Calculated properties

Ti₃ZrSi₂Ge₂ (Pmm2) by PET-OMAD-S (machine-learned potential) → ΔH_f -0.6 eV/atom
B20 cobalt monogermanide (P2₁3), under an applied pressure of 20 GPa by PBE → lowest zone-center optical phonon frequency (negative if imaginary) 157.6 cm^-1
CsKY2Cd2N4 (I-42m), +1.6% biaxial strain in the (001) plane by PBEsol → strain energy per atom 5.218 meV atom⁻¹, half-trace of the in-plane stress tensor (compression negative) 2.268 GPa
FePtPdNi (R3m), +1% biaxial strain in the (10-10) plane by vdW-DF-cx → N(E) within ~0.2 eV of E_F 0.988 states/eV per atom, average Fermi velocity 3.477 10⁵ m/s, spin polarization near the Fermi level -48.72 %, maximum local spin moment 2.821 μ_B